Formula & Space group & Method & Volume [Å³/atom] \\
\hline
Ba2N2Br & C2/c & PBEsol & 23.9 \\